{"compound": "dihafnium sulfide", "space_group": "P63/mmc", "system": "ε_[1-100] = -1.6%, uniaxial", "method": "WC", "remark": "doubtful", "electronic density of states near the Fermi level (within about 0.2 eV) [states/eV per atom]": 0.515}
{"compound": "CaIn2Sb", "space_group": "P4/mmm", "system": "at the lattice parameters of CaIn2Bi", "method": "DFT-PBEsol", "electronic density of states near the Fermi level (within about 0.2 eV) [states/eV per atom]": 0.454, "G_H [GPa]": 12.34, "E_VRH [GPa]": 33.09, "elastic stiffness constant C11 [GPa]": 52.86, "elastic stiffness constant C12 [GPa]": 34.09, "elastic stiffness constant C13 [GPa]": 24.19}
{"compound": "NiAgCuAl", "space_group": "Pmmm", "system": "+1% biaxial strain in the (001) plane", "method": "LAK", "electronic density of states near the Fermi level (within about 0.2 eV) [states/eV per atom]": 0.413, "mean Fermi velocity ⟨v_F⟩ [10⁵ m/s]": 6.057}
{"compound": "MgInSnSb", "space_group": "P4mm", "system": "at the lattice parameters of MgInSnBi", "method": "TM", "remark": "doubtful", "electronic density of states near the Fermi level (within about 0.2 eV) [states/eV per atom]": 0.410}
{"compound": "AgCu3Sn3", "space_group": "I4mm", "method": "optB88-vdW", "electronic density of states near the Fermi level (within about 0.2 eV) [states/eV per atom]": 0.375}
{"compound": "VPd3", "space_group": "Pm-3m", "system": "ε_[001] = +3%, uniaxial", "method": "r²SCAN+SOC", "remark": "doubtful: the cells may be in different spin or electronic states, so their differences needn't come from the stated change", "electronic density of states near the Fermi level (within about 0.2 eV) [states/eV per atom]": 1.060, "maximum spin magnetic moment on a single atom [Bohr magnetons]": 1.684}
{"compound": "Zr3CrAl2C2", "space_group": "P3m1", "method": "HSEsol", "electronic density of states near the Fermi level (within about 0.2 eV) [states/eV per atom]": 0.229, "spin polarization ratio near the Fermi energy [%]": -5.69, "maximum spin magnetic moment on a single atom [Bohr magnetons]": 2.446}
{"compound": "MgCoGa", "space_group": "P4/nmm", "method": "DFT-PBEsol", "electronic density of states near the Fermi level (within about 0.2 eV) [states/eV per atom]": 0.396, "G_H [GPa]": 35.22, "E_VRH [GPa]": 92.40, "elastic stiffness constant C11 [GPa]": 135.2, "elastic stiffness constant C12 [GPa]": 51.43, "elastic stiffness constant C13 [GPa]": 55.99}
{"compound": "Ti3Ru", "space_group": "Fm-3m", "system": "at 2.5 GPa", "method": "DFT-PBEsol", "electronic density of states near the Fermi level (within about 0.2 eV) [states/eV per atom]": 1.736, "mean Fermi velocity ⟨v_F⟩ [10⁵ m/s]": 3.166, "maximum spin magnetic moment on a single atom [Bohr magnetons]": 0.000, "spin polarization ratio near the Fermi energy [%]": -9.96}
{"compound": "CdZr3S", "space_group": "Cmcm", "method": "r²SCAN+D3(BJ)-ATM", "electronic density of states near the Fermi level (within about 0.2 eV) [states/eV per atom]": 0.831}
{"compound": "full-Heusler MnCo2Sn", "system": "+0.5% isotropic strain within the (111) plane", "experiment": "unstrained MnCo2Sn (L2_1, Fm-3m): ordered moment = 4 μB (for Mn)", "method": "BLYP", "electronic density of states near the Fermi level (within about 0.2 eV) [states/eV per atom]": 0.310, "mean Fermi velocity ⟨v_F⟩ [10⁵ m/s]": 5.633, "spin polarization ratio near the Fermi energy [%]": 84.65, "maximum spin magnetic moment on a single atom [Bohr magnetons]": 3.115}
{"compound": "Ti3Co2Au3", "space_group": "P-62m", "system": "pressure: 2 GPa", "method": "SCAN", "electronic density of states near the Fermi level (within about 0.2 eV) [states/eV per atom]": 0.685}
{"compound": "Mn3Fe4Co", "space_group": "P2/m", "method": "BEEF-vdW", "electronic density of states near the Fermi level (within about 0.2 eV) [states/eV per atom]": 1.293, "spin polarization ratio near the Fermi energy [%]": 38.95, "maximum spin magnetic moment on a single atom [Bohr magnetons]": 2.273}
{"compound": "BaLaTi2N5", "space_group": "P4/mmm", "method": "vdW-DF3-opt2", "electronic density of states near the Fermi level (within about 0.2 eV) [states/eV per atom]": 0.618}
{"compound": "Y5NiSe4", "space_group": "I4/m", "system": "under biaxial strain of +2.4% in the (001) plane, other dimensions fixed", "method": "r²SCAN+rVV10", "electronic density of states near the Fermi level (within about 0.2 eV) [states/eV per atom]": 0.715, "energy difference ΔE with respect to the unstrained lattice [meV/atom]": 14.67, "mean biaxial stress (tension positive) [GPa]": 3.771}
{"compound": "CdCu2ZnO4", "space_group": "Pmmm", "method": "LDA+U", "electronic density of states near the Fermi level (within about 0.2 eV) [states/eV per atom]": 0.351}
{"compound": "ordered Hf0.25Zr0.75N", "space_group": "C2/m", "system": "ε_[100] = -1.5%, uniaxial", "method": "DFT (LDA)", "electronic density of states near the Fermi level (within about 0.2 eV) [states/eV per atom]": 0.313}
{"compound": "Nb7Cu", "space_group": "I4/mmm", "system": "[001], [100] shear strain component = +5.4%", "method": "DFT-HSE06", "electronic density of states near the Fermi level (within about 0.2 eV) [states/eV per atom]": 0.811}
{"compound": "FePt2Pd", "space_group": "Pmmm", "method": "vdW-DF-cx", "electronic density of states near the Fermi level (within about 0.2 eV) [states/eV per atom]": 0.944, "mean Fermi velocity ⟨v_F⟩ [10⁵ m/s]": 3.655, "spin polarization ratio near the Fermi energy [%]": -3.49, "maximum spin magnetic moment on a single atom [Bohr magnetons]": 3.106}
{"compound": "PbBiTe3", "space_group": "P-31m", "system": "on the lattice of GeBiTe3", "method": "DFT-r2SCAN", "electronic density of states near the Fermi level (within about 0.2 eV) [states/eV per atom]": 0.156}
{"compound": "ZrMoSi", "space_group": "P-62m", "method": "AM05", "electronic density of states near the Fermi level (within about 0.2 eV) [states/eV per atom]": 1.079}
{"compound": "MnCoPtAu6", "space_group": "Cm", "method": "DFT-PBEsol", "electronic density of states near the Fermi level (within about 0.2 eV) [states/eV per atom]": 0.748, "spin polarization ratio near the Fermi energy [%]": -57.95, "maximum spin magnetic moment on a single atom [Bohr magnetons]": 3.963}
{"compound": "Ta2Ir", "space_group": "I4/mmm", "system": "[001] axis strained by +2%, remaining dimensions unchanged", "method": "DFT-PBEsol", "electronic density of states near the Fermi level (within about 0.2 eV) [states/eV per atom]": 0.915, "mean Fermi velocity ⟨v_F⟩ [10⁵ m/s]": 4.005, "energy difference ΔE with respect to the unstrained lattice [meV/atom]": 8.011, "stress along the uniaxial loading direction (positive for tension) [GPa]": 7.845}
{"compound": "Ti2V3Fe", "space_group": "R-3m", "method": "DFT-HSE06", "electronic density of states near the Fermi level (within about 0.2 eV) [states/eV per atom]": 0.452, "G_H [GPa]": 80.07, "E_VRH [GPa]": 211.3, "elastic stiffness constant C11 [GPa]": 289.5, "elastic stiffness constant C12 [GPa]": 138.7, "elastic stiffness constant C13 [GPa]": 143.5}